{"compound": "NaBiWO4(SO4)", "space_group": "I-4", "method": "r2SCAN + spin-orbit coupling", "valence spin splitting [meV]": 0.00, "valence spin splitting coefficient α [eV Å]": 0.09, "conduction spin splitting [meV]": 400}
{"compound": "ScY3Li4S8", "space_group": "R-3m", "method": "r2SCAN + spin-orbit coupling", "valence spin splitting [meV]": 0.00, "valence spin splitting coefficient α [eV Å]": 0.00, "conduction spin splitting [meV]": 0.00, "conduction spin splitting coefficient α [eV Å]": 0.00}
{"compound": "Bi2BaS4", "space_group": "P-6", "method": "r2SCAN + spin-orbit coupling", "valence spin splitting [meV]": 1, "conduction spin splitting [meV]": 16}
{"compound": "K3AgCr2O8", "space_group": "P-3m1", "method": "r2SCAN + spin-orbit coupling", "valence spin splitting [meV]": 0.00, "valence spin splitting coefficient α [eV Å]": 0.00, "conduction spin splitting [meV]": 0.00, "conduction spin splitting coefficient α [eV Å]": 0.00}
{"compound": "IrI3", "space_group": "R-3", "method": "r2SCAN + spin-orbit coupling", "valence spin splitting [meV]": 0.00, "valence spin splitting coefficient α [eV Å]": 0.00, "conduction spin splitting [meV]": 0.00, "conduction spin splitting coefficient α [eV Å]": 0.00}
{"compound": "MoBaO4Cl", "space_group": "C2/m", "method": "r2SCAN + spin-orbit coupling", "valence spin splitting [meV]": 0.00, "valence spin splitting coefficient α [eV Å]": 0.00, "conduction spin splitting [meV]": 0.00, "conduction spin splitting coefficient α [eV Å]": 0.00}
{"compound": "InSbSe3", "space_group": "Pnma", "method": "r2SCAN + spin-orbit coupling", "valence spin splitting [meV]": 0.00, "valence spin splitting coefficient α [eV Å]": 0.00, "conduction spin splitting [meV]": 0.00, "conduction spin splitting coefficient α [eV Å]": 0.00}
{"compound": "ordered Rb0.5Li0.5NH2", "space_group": "Pnma", "method": "r2SCAN + spin-orbit coupling", "valence spin splitting [meV]": 0.00, "valence spin splitting coefficient α [eV Å]": 0.00, "conduction spin splitting [meV]": 0.00, "conduction spin splitting coefficient α [eV Å]": 0.00}
{"compound": "C12H19BiCl2N2", "space_group": "P-1", "method": "r2SCAN + spin-orbit coupling", "valence spin splitting [meV]": 0.00, "valence spin splitting coefficient α [eV Å]": 0.00, "conduction spin splitting [meV]": 0.00, "conduction spin splitting coefficient α [eV Å]": 0.00}
{"compound": "Ca3Si2As4", "space_group": "P2_1/c", "method": "r2SCAN + spin-orbit coupling", "valence spin splitting [meV]": 0.00, "valence spin splitting coefficient α [eV Å]": 0.00, "conduction spin splitting [meV]": 0.00, "conduction spin splitting coefficient α [eV Å]": 0.00}
{"compound": "trigallium heptachloride", "space_group": "Pna2_1", "method": "r2SCAN + spin-orbit coupling", "valence spin splitting [meV]": 0.00, "conduction spin splitting [meV]": 7}
{"compound": "V2HfPbO8", "space_group": "P-3m1", "method": "r2SCAN + spin-orbit coupling", "valence spin splitting [meV]": 0.00, "valence spin splitting coefficient α [eV Å]": 0.00, "conduction spin splitting [meV]": 0.00, "conduction spin splitting coefficient α [eV Å]": 0.00}
{"compound": "ordered Cs1.5K0.5AuH3", "space_group": "P-3m1", "method": "r2SCAN + spin-orbit coupling", "valence spin splitting [meV]": 0.00, "valence spin splitting coefficient α [eV Å]": 0.00, "conduction spin splitting [meV]": 0.00, "conduction spin splitting coefficient α [eV Å]": 0.00}
{"compound": "PbSrK2O4", "space_group": "P2/m", "method": "r2SCAN + spin-orbit coupling", "valence spin splitting [meV]": 0.00, "valence spin splitting coefficient α [eV Å]": 0.00, "conduction spin splitting [meV]": 0.00, "conduction spin splitting coefficient α [eV Å]": 0.00}
{"compound": "ZrMgNa2S4", "space_group": "P2/m", "method": "r2SCAN + spin-orbit coupling", "valence spin splitting [meV]": 0.00, "valence spin splitting coefficient α [eV Å]": 0.00, "conduction spin splitting [meV]": 0.00, "conduction spin splitting coefficient α [eV Å]": 0.00}
{"compound": "Mg3K4F10", "space_group": "I4/mmm", "method": "r2SCAN + spin-orbit coupling", "valence spin splitting [meV]": 0.00, "valence spin splitting coefficient α [eV Å]": 0.00, "conduction spin splitting [meV]": 0.00, "conduction spin splitting coefficient α [eV Å]": 0.00}